DFT results

formula & symmetry & case & functional & remark & result \\
\hline
SrSnGeO5 & C2/c & Si substituting for Sn, 1 in 4 & r²SCAN+rVV10+SOC & - & energy of substitution -2.32 eV \\
Ca1 Si2 Zn2 & No. 139 & substitutional Al on the Si site, 1-in-10 replacement & r2SCAN meta-GGA & - & length of lattice vector a 4.194 Å; length of lattice vector c 10.24 Å; doped-site bond distance d$_{avg}$, averaged over the 5 nearest neighbours 2.510 Å; atomic volume change ΔΩ/Ω$_0$ 0.705 % \\
SrLa4Pt4 & - & (100) film, about 10 Å thick (on the ordered crystal's own axes), with Sc for the outermost La & HSE06 hybrid DFT & - & D(E) averaged from about 0.2 eV below to about 0.2 eV above E$_F$ 0.589 states/eV per atom \\
Sb1 Sc1 Se2 Te1 & No. 8 & 2D slab, 1 layer thick & r²SCAN+rVV10 & - & m$_e$* 0.35 m0 \\
Cr2CoB2 & P4/mbm & (101) surface, 7.8 Å film & DFT (PBEsol) & doubtful & net spin moment 0.04 μB per atom \\
PtSnS & Pca21 & (100) surface, 9.2 Å film & MS0 & doubtful: the k-points may have missed a band edge, or a crossing of bands & valence band maximum below the vacuum level 4.71 eV \\
ordered In$_{0.8}$Al$_{0.2}$N & No. 8 & neutral N vacancy (site 4 of 5), 30 atoms per supercell, pure elements as reference & r²SCAN+D3(BJ)-ATM+SOC & doubtful: it includes the strain energy of another functional's geometry & formation energy E$_f$ 1.88 eV \\
scheelite rubidium perrhenate & - & (001) surface plane, slab thickness = 6.5 Å & SevenNet-0 (machine-learned potential) & - & surface energy per unit area 0.15 J/m² \\
Au6 Pd1 Ti1 & No. 12 & - & DFT (PBEsol) & - & D(E) averaged from about 0.4 eV below to about 0.4 eV above E$_F$ 0.586 states/eV per atom \\
Mg1 Ti1 Zr2 & No. 123 & - & SOGGA & - & D(E) averaged from about 0.2 eV below to about 0.2 eV above E$_F$ 0.947 states/eV per atom \\
Mg1 Pd2 Sc3 & No. 123 & (110) surface plane, slab thickness = 9.5 Å & r²SCAN+D3(BJ)-ATM & - & computed energy gap 0.00 eV \\
Al1 Au1 Cu1 In1 Te4 & No. 82 & - & HSE06 hybrid DFT & - & m$_h$* (harmonic average over directions) 0.187 m0; excess enthalpy over a mechanical mixture of I$\bar{4}$2m Cu$_2$InAlTe$_4$ and I$\bar{4}$2m Au$_2$InAlTe$_4$ -1.849 meV per atom \\
BaAl2O4 & P6322 & P substituting for O (5-fold site), 1 in 24 & r2SCAN meta-GGA & - & net spin magnetic moment per cell 1 Bohr magnetons; largest atomic spin magnetic moment 0.432 Bohr magnetons \\
Ag3 W5 & No. 71 & (100) surface plane, slab thickness = 8.3 Å & TM & - & WF 4.20 eV \\
K4I3Cl & Pm-3m & - & DFT-LDA & - & polycrystalline longitudinal elastic wave velocity v$_l$ 2.942 km/s; isotropic aggregate V$_S$ 1.579 km/s; Debye temperature from elastic constants 157.2 K \\
Ir2 La5 Zn5 & No. 12 & (100) surface plane, slab thickness = 5.7 Å & HSE12s & - & WF 2.62 eV \\
Hg1 S2 Sn1 & No. 2 & - & MACE-MPA-0 (machine-learned potential) & - & volume 25.6 Å³/atom \\
WMoSiGe3 & Amm2 & neutral W-on-Mo antisite, 36-atom cell & r²SCAN+SOC & - & D(E) averaged from about 0.4 eV below to about 0.4 eV above E$_F$ 0.182 states/eV per atom \\
Ca1 In5 Pd1 & No. 123 & neutral N interstitial, 28 atoms per supercell, pure elements as reference & MACE-MPA-0 (machine-learned potential) & - & formation energy E$_f$ 0.40 eV \\
Ca4 F2 O3 & No. 12 & - & SevenNet-0+D3(BJ) (machine-learned potential) & - & Voigt–Reuss–Hill shear modulus 35.96 GPa; Young's modulus E in the Hill approximation 92.66 GPa; Poisson's ratio (Hill) 0.288; polycrystalline longitudinal elastic wave velocity v$_l$ 6.379 km/s; isotropic aggregate V$_S$ 3.479 km/s; Debye temperature from elastic constants 465.4 K \\
Al2 C1 Nb3 & No. 213 & - & HSE06 hybrid DFT & - & heat of formation -0.62 eV per atom \\
RhGe & Pnma & (001) surface, 9.7 Å film & DFT (PBEsol) & - & D(E) averaged from about 0.2 eV below to about 0.2 eV above E$_F$ 0.531 states/eV per atom \\
Ag2 Se4 Te1 & No. 55 & substitutional As on the Se site (2-fold site), 1-in-16 replacement & mBEEF & doubtful: the cells may differ in a second way, such as a distortion that only some of them made, so their differences needn't come from the stated change & D(E) averaged from about 0.4 eV below to about 0.4 eV above E$_F$ 0.392 states/eV per atom \\
Ti8Ta6Al & R-3 & (0001) surface, 11.2 Å film & r2SCAN meta-GGA & - & surface energy per unit area 2.11 J/m² \\